Q: What does CHGNet 0.3.0 (machine-learned potential) give for orthorhombic PtNiSi₂ (Pmc2₁, no. 26) (+1.2% uniaxial strain along [010])?
A: The energy relative to the unstrained cell is 0.229 meV/atom and the uniaxial stress, positive in tension is 0.530 GPa.

Q: What does MACE-MPA-0 (machine-learned potential) give for monoclinic ordered Cs₀.₅Rb₁.₅Se₃ (Cm, no. 8) (-4.5% biaxial strain in the (001) plane) (remark: doubtful: it relaxed to a cell whose proportions differ from the given one's by over 8%)?
A: The energy relative to the unstrained cell is 8.832 meV/atom and the mean in-plane stress, positive in tension is -0.784 GPa.

Q: What does PET-OMat-S (machine-learned potential) give for monoclinic CaZrCo₄Si₄ (C2/m, no. 12) (-2.25% uniaxial strain along [010])?
A: The energy relative to the unstrained cell is 4.469 meV/atom and the uniaxial stress, positive in tension is -4.412 GPa.

Task: estimate the PET-OMat-S (machine-learned potential) result for hexagonal VMo₂N₃ (P6̄m2, no. 187) (+2.4% biaxial strain in the (11-20) plane, other dimensions held).
Answer: energy relative to the unstrained cell 28.84 meV/atom and mean in-plane stress, positive in tension 18.92 GPa

Task: estimate the rigid-ion Morse (force field) result for an isolated sheet of ordered Sn₀.₅Ge₀.₅O₂ (-0.8% uniaxial strain along a shortest lattice vector).
Answer: energy relative to the unstrained cell 0.808 meV/atom and uniaxial stress, positive in tension -1.179 N/m

Task: estimate the DFT-PBEsol result for monoclinic GaAlS₃ (Cc, no. 9) (-0.75% biaxial strain in the (001) plane).
Answer: energy relative to the unstrained cell 0.661 meV/atom and mean in-plane stress, positive in tension -0.544 GPa

Q: What does Tersoff (force field) give for Ge5Si (P-3m1) (-3% biaxial strain in the (0001) plane, other dimensions held)?
A: The energy relative to the unstrained cell is 27.17 meV/atom and the mean in-plane stress, positive in tension is -6.980 GPa.

Q: What does PET-OMat-S (machine-learned potential) give for monoclinic Ga₃As₂Sb (Cm, no. 8) (+1.6% uniaxial strain along [001], other dimensions held)?
A: The energy relative to the unstrained cell is 2.071 meV/atom and the uniaxial stress, positive in tension is 1.588 GPa.

Q: What does MACE-MPA-0 (machine-learned potential) give for tetragonal FeCo₆Pt₇ (P4/mmm, no. 123) (-1.5% biaxial strain in the (001) plane, other dimensions held)?
A: The energy relative to the unstrained cell is 10.72 meV/atom and the mean in-plane stress, positive in tension is -8.795 GPa.

Task: estimate the SevenNet-l3i5 (machine-learned potential) result for monoclinic TaNb₅Mo₆Al₄ (C2, no. 5) (+2.4% biaxial strain in the (001) plane).
Answer: energy relative to the unstrained cell 20.60 meV/atom and mean in-plane stress, positive in tension 8.099 GPa

Q: What does vdW-DF2 give for orthorhombic LiCuS₂ (Pnnm, no. 58) (-3% biaxial strain in the (010) plane)?
A: The energy relative to the unstrained cell is 8.062 meV/atom and the mean in-plane stress, positive in tension is -2.409 GPa.

Q: What does DFT (LDA) give for tetragonal CaHfNi₂C₂ (P4̄m2, no. 115) (-2% biaxial strain in the (001) plane) (remark: doubtful)?
A: The energy relative to the unstrained cell is 15.21 meV/atom.

Q: What does PET-OMat-S (machine-learned potential) give for hexagonal Ni₇Si₄ (P6̄m2, no. 187) (+3% biaxial strain in the (0001) plane)?
A: The energy relative to the unstrained cell is 25.62 meV/atom and the mean in-plane stress, positive in tension is 11.49 GPa.

Q: What does rev-vdW-DF2 give for GeBi2Sb2I2 (R-3m) (-2.4% biaxial strain in the (0001) plane, other dimensions held)?
A: The energy relative to the unstrained cell is 10.65 meV/atom and the mean in-plane stress, positive in tension is -2.177 GPa.

Task: estimate the PET-OMat-S (machine-learned potential) result for trigonal InGaAlSb₃ (P3m1, no. 156) (+1.5% uniaxial strain along [1-100]).
Answer: energy relative to the unstrained cell 1.363 meV/atom and uniaxial stress, positive in tension 0.905 GPa

Q: What does DFT-PBE give for tetragonal zirconia (-1.5% biaxial strain in the (100) plane)?
A: The energy relative to the unstrained cell is 4.595 meV/atom and the mean in-plane stress, positive in tension is -4.083 GPa.

Q: What does MACE-MPA-0 (machine-learned potential) give for CoCu (P3m1) (-1.5% biaxial strain in the (0001) plane)?
A: The energy relative to the unstrained cell is 6.370 meV/atom and the mean in-plane stress, positive in tension is -6.210 GPa.

Task: estimate the PET-MAD-S 1.6+D3(BJ) (machine-learned potential) result for BiSbSeTe2 (Cm) (+2% biaxial strain in the (001) plane, other dimensions held).
Answer: energy relative to the unstrained cell 4.797 meV/atom and mean in-plane stress, positive in tension 1.124 GPa

Q: What does DFT-r2SCAN give for pyrite-type RuS2 (Pa-3) (+1.5% biaxial strain in the (001) plane, other dimensions held)?
A: The energy relative to the unstrained cell is 9.237 meV/atom and the mean in-plane stress, positive in tension is 6.679 GPa.

Q: What does DFT-PBEsol give for hexagonal lithium iodate (P6₃, no. 173) (+3% uniaxial strain along [0001])?
A: The energy relative to the unstrained cell is 1.594 meV/atom and the uniaxial stress, positive in tension is 1.655 GPa.

Q: What does rigid-ion Morse (force field) give for orthorhombic Sr₄ZrTi₃O₁₂ (Pmmm, no. 47) (+1% biaxial strain in the (010) plane, other dimensions held)?
A: The energy relative to the unstrained cell is 3.177 meV/atom and the mean in-plane stress, positive in tension is 3.911 GPa.

Task: estimate the DFT-PBEsol result for orthorhombic titanium(III) phosphate (Cmcm, no. 63) (-1% biaxial strain in the (010) plane).
Answer: energy relative to the unstrained cell 2.010 meV/atom and mean in-plane stress, positive in tension -2.721 GPa

Q: What does revPBE give for trigonal Ga₆P₅As (P3m1, no. 156) (+2% biaxial strain in the (0001) plane)?
A: The energy relative to the unstrained cell is 8.642 meV/atom and the mean in-plane stress, positive in tension is 3.021 GPa.

Q: What does DFT-PBE give for tetragonal ordered Mg₀.₅Zn₀.₅O (P4/mmm, no. 123) (-2.25% biaxial strain in the (100) plane)?
A: The energy relative to the unstrained cell is 10.96 meV/atom and the mean in-plane stress, positive in tension is -7.798 GPa.